Simulation summary

rev-vdW-DF2 predicts that the band of the C-H stretch of CH bonded to two C and Hf (10 modes per cell) at the reacting site after the step O-H* + HfCp2Cl2 → O-Hf(C5H5)2Cl* + HCl on α-cristobalite SiO2(101) with 4.9 single silanols per nm² (1.6 nm² cell) (remark: not checked against measurements; the product may have lower forms) has an IR intensity per cell with the field normal to the surface of 17 km/mol.
r2SCAN gives O on F's site next to interstitial F in CaF2 [Fm-3m] (charge -1, C3v symmetry, atom: the defect's O, with 1 F and 4 Ca as neighbours) a maximum eigenvalue of the atom's 3×3 on-site Hessian block (all other atoms frozen) of 10.4 eV/Å², a self-force constant along the middle principal axis with the rest of the lattice frozen of 5.34 eV/Å² and a minimum principal value of the onsite force-constant tensor Φii (all other atoms clamped) of 5.29 eV/Å².
r2SCAN with HSE06 band edges predicts that a B substitutional on O (B(O)) in zincite (zinc oxide) (remark: an unsure finite-size correction; such peaks were too low in GaN) has an emission peak energy for radiative electron capture in charge state +5 of 0.90 eV.
r2SCAN+rVV10 gives the reaction Cl* + H* → HCl(g) (recombinative desorption) at two neighbouring top atoms (Ge-Cl and Sn-H) on hydrogen-passivated germanium (111) surface outside the reaction site (lateral cell area of 1.25 nm²) (remark: not checked against measurements; its electronic state is in doubt) a ΔEr to the adsorbed product state, prior to desorption of 1.78 eV and an E_des of the gaseous product of 0.19 eV.
HSE06 gives monoclinic (P21/c) HfO2 with Y on 6.25% of the cation sites and V on 6.25% of the cation sites (stress-free, one quasi-random Hf28Y2V2O64 cell) (remark: not checked against measurements) a mean high-frequency relative permittivity of 4.37.
HSE06 gives polar orthorhombic (Pca21) ZrO2 with Pr on 12.5% of the cation sites and compensating vacancies on 3.12% of the O sites (at zero stress, single quasirandom Zr28Pr4O62 supercell without domain walls, tensor axes: 1 long axis, 3 along P (P = 0 in fluorite)) (remark: not checked against measurements; the polar phase is strongly distorted) a d33 piezoelectric coefficient of 0.2 pm/V, a d31 piezoelectric coefficient of -1.2 pm/V, a d32 piezoelectric coefficient of -1.4 pm/V, a d15 piezoelectric coefficient of 2.1 pm/V, a d24 piezoelectric coefficient of 10.6 pm/V and a d33,f (clamped film, along c) of -0.56 pm/V.
DD-PBE0 on HSE06 geometries gives the H–Hf complex (H(i)–Hf(Ge)) in quartz-type germania (charge 0, spin 1/2, about C1 symmetry, nucleus: H with 1 O at 0.98 Å, part of the defect, 2.73 Å from the atom with the most spin) (remark: this charge is never the stable one) a ¹H Fermi contact coupling of 16.3 MHz, an electron–nuclear dipolar coupling A_dip of ¹H (A∥ = A_iso + 2A_dip) of 8.50 MHz and an atomic spin population (Voronoi partitioning) of 0.016 electrons.
PW6B95-D3(BJ)//ωB97X-D3(BJ) predicts that the reactant complex (RC) of the oxidative addition Co(CO)3(g) + HBr(g) → CoHBr(CO)3(g) (spin multiplicity 2) (remark: not checked against measurements) has an enthalpy change from the free reactants at 298 K of -16.4 kJ mol⁻¹.